compound	space group	case	method	avg. 1NN radial relaxation around the defect (+ outward, − inward) [angstrom]	largest atomic shift in the host crystal [angstrom]
Cs2HfI6	Fm-3m	neutral Hf vacancy, 36-atom cell	GGA-PBE	-0.034	1.933
O2 Si1	#182	V<sub>Si</sub> (q = 0), 36 atoms per supercell	GGA-PBE	-0.004	0.225
Ge	#166	V<sub>Ge</sub> (q = 0), biaxially strained by +1.6% in the (111) plane, cell of 32 atoms	GGA-PBE	-0.153	0.249
Ge4Si	Imm2	neutral Ge vacancy (site 3 of 5), 30-atom cell	r²SCAN	-0.463	0.889